First-principles data

Task: estimate the DFT (r2SCAN) result for intermetallic IrNi6Ag5 in Immm, No. 71 (remark: doubtful).
Answer: formation energy per atom 0.30 eV atom⁻¹